formula, symmetry, system, method, remark, substitution energy [eV]
rhombohedral CsCrSe₂, R3̄m, "chlorine at the selenium position, 1-in-14 replacement", PBEsol, -, -0.16
trigonal ZrMoSeTe₃, P3m1, "antimony at the tellurium position (site 3 of 3), 1-in-12 replacement", HSE06, doubtful: it includes the strain energy of another functional's geometry, 1.44
MgZnSn, Cmc21, "Cd substituting for Zn, 1 in 8", LDA, doubtful: it includes the strain energy of another functional's geometry, 0.15
body-centered cubic Au, -, "substitutional antimony dopant, 1-in-32 replacement", PET-OMat-S (machine-learned potential), -, 0.40
In7NP3As3, Imm2, "Ga substituting for In (site 7 of 7), 1 in 14", mBEEF, doubtful: it includes the strain energy of another functional's geometry, -0.19
Ag4Cu3Al, R3m, "Pd substituting for Ag (site 1 of 4), 1 in 16", r2SCAN+SOC, doubtful: it includes the strain energy of another functional's geometry, -0.50
B20 CoSi, -, "manganese at the silicon position, 1-in-16 replacement", vdW-DF-cx, doubtful: it includes the strain energy of another functional's geometry, 1.87
monoclinic RbAg₂PS₂Se₂, C2, "lead at the silver position, 1-in-8 replacement", HSE06, doubtful: it includes the strain energy of another functional's geometry, 0.93
CsClF2, C2/m, "Se substituting for Cl, 1 in 8", PBEsol, -, 0.68
C15 YCo₂, -, "lutetium at the yttrium position, 1-in-8 replacement", SOGGA11, -, -0.18
tetragonal SrTiO₃, -, "zirconium at the strontium position, 1-in-8 replacement", PBEsol, doubtful, 1.98
hexagonal Sr₇Ag₃, P6₃mc, "gold at the silver position, 1-in-12 replacement", HSE06, -, -1.03
hexagonal Ga₂S₃, -, "sodium at the gallium position (site 2 of 2), 1-in-12 replacement", PBEsol, -, 0.56
rhombohedral Ga₄Al₂PAs₅, R3, "nitrogen at the phosphorus position, 1-in-4 replacement", vdW-DF3-opt1, doubtful: it includes the strain energy of another functional's geometry, 0.90
monoclinic ScIn₄Ga₃N₈, Cm, "cadmium at the indium position (site 2 of 4), 1-in-8 replacement", HSE06, doubtful: it includes the strain energy of another functional's geometry, 2.79
cubic MgRh₂In, Fm3̄m, "silver at the rhodium position, 1-in-16 replacement", PET-OMAD-S (machine-learned potential), -, 0.56